Calculations on a vacancy of C next to a vacancy of Si in 3C-SiC (F-43m) (3C polytype, charge +1, spin 3/2, about C3v symmetry, nucleus: C with 4 Si at 1.88 to 1.89 Å, 2.92 Å from the atom with the most spin, mean of 6 alike) with DFT-HSE06 (remark: a state with opposed spins is lower; not HSE06's ground state) yield a principal ¹³C hyperfine value (smallest in size) of 4.31 MHz, a principal ¹³C hyperfine value (middle in size) of 4.36 MHz, a principal ¹³C hyperfine value (largest in size) of 9.03 MHz and a core-polarization part of the isotropic ¹³C hyperfine coupling of -1.50 MHz.
Calculations on an As-vacancy complex (As_C–V_C) in diamond (carbon) (charge 0, spin 1/2, about C2h symmetry, nucleus: C with 3 C at 1.51 to 1.54 Å and 1 As at 2.01 Å, with the most spin, mean of 4 alike) with DFT-HSE06 yield a principal ¹³C hyperfine value (smallest in size) of 40.0 MHz, a principal ¹³C hyperfine value (middle in size) of 40.5 MHz, a principal ¹³C hyperfine value (largest in size) of 99.8 MHz and a core-polarization part of the isotropic ¹³C hyperfine coupling of -22.5 MHz.
Calculations on a defect pair of a substitutional C impurity and a substitutional S impurity (C_Si–S_Si) in c-elemental silicon (charge +1, spin 1/2, about C3v symmetry, nucleus: C with 3 Si at 1.91 Å, part of the defect and with the most spin) with DFT-HSE06 (remark: sensitive to the k-mesh; rough, as it's sensitive to the k-mesh) yield a principal ¹³C hyperfine value (smallest in size) of 23.3 MHz, a principal ¹³C hyperfine value (middle in size) of 23.3 MHz, a principal ¹³C hyperfine value (largest in size) of 180 MHz and a core-polarization part of the isotropic ¹³C hyperfine coupling of -62.8 MHz.
Calculations on a substitutional C impurity at the O site (C_O) in polar orthorhombic hafnium dioxide (Pca2_1) (charge +1, spin 1/2, on the O site with 4 Hf at a mean 2.18 Å, about C1 symmetry, nucleus: C with 1 O at 1.44 Å and 4 Hf at 2.22 to 2.51 Å, part of the defect and with the most spin) with DFT-HSE06 (remark: the electron may be partly the host's own) yield a principal ¹³C hyperfine value (smallest in size) of -5.78 MHz, a principal ¹³C hyperfine value (middle in size) of -10.3 MHz, a principal ¹³C hyperfine value (largest in size) of 181 MHz and a core-polarization part of the isotropic ¹³C hyperfine coupling of -72.6 MHz.